DFT results

According to ensemble Monte Carlo (on r2SCAN's valleys corrected by HSE06), the magnesium mercury cadmium selenide MgHgCd₂Se₄ in I4̄2m has a drop in electron drift velocity from its peak to its value at twice the peak field of 31 %, a maximum of the electron velocity–field curve of 1.68 10⁷ cm/s, an electric field to reach 90% of the maximum electron drift velocity of 24 kV/cm, an electron drift mobility in the field direction from Monte Carlo simulation of 660 cm²/Vs, a field E_peak of maximum electron drift velocity of 31 kV/cm and an average carrier energy for electrons under a 100 kV/cm applied field of 1.116 eV. According to ensemble Monte Carlo (on r2SCAN's valleys corrected by HSE06), CuBS₂ in I4̄2d has a drop in electron drift velocity from its peak to its value at twice the peak field of 13 %, a maximum of the electron velocity–field curve of 1.55 10⁷ cm/s, an electric field to reach 90% of the maximum electron drift velocity of 40 kV/cm, an electron drift mobility in the field direction from Monte Carlo simulation of 990 cm²/Vs, an average carrier energy for electrons under a 100 kV/cm applied field of 0.252 eV and an average electron transit velocity for the first 50 nm traveled in a 100 kV/cm field of 1.81 10⁷ cm/s. According to ensemble Monte Carlo (on r2SCAN's valleys corrected by HSE06), ZnGeAsP in I212121 has a drop in electron drift velocity from its peak to its value at twice the peak field of 8 %, a maximum of the electron velocity–field curve of 0.69 10⁷ cm/s, an electric field to reach 90% of the maximum electron drift velocity of 39 kV/cm, an electron drift mobility in the field direction from Monte Carlo simulation of 410 cm²/Vs, an average carrier energy for electrons under a 100 kV/cm applied field of 0.188 eV and an average electron transit velocity for the first 50 nm traveled in a 100 kV/cm field of 0.82 10⁷ cm/s. At the ensemble Monte Carlo (on r2SCAN's valleys corrected by HSE06) level, BiInSe3 in R3m shows a drop in electron drift velocity from its peak to its value at twice the peak field of 22 %, a maximum of the electron velocity–field curve of 0.82 10⁷ cm/s, an electric field to reach 90% of the maximum electron drift velocity of 35 kV/cm, an electron drift mobility in the field direction from Monte Carlo simulation of 280 cm²/Vs, a field E_peak of maximum electron drift velocity of 52 kV/cm and an average carrier energy for electrons under a 100 kV/cm applied field of 0.314 eV.